At the HSE06 on r²SCAN+rVV10 geometries level, antipolar orthorhombic (Pbca) Hf0.5Zr0.5O2 with Eu on 6.25% of the cation sites and compensating vacancies on 1.56% of the O sites (stress-free, one quasi-random Hf15Zr15Eu2O63 cell) (remark: not checked against measurements; 4f levels left out) shows an E_HOMO − E_HOMO(polar Pca2_1 phase), anion-aligned of -0.08 eV and a ΔE_CBM vs polar Pca21 phase (anion alignment) of 0.07 eV.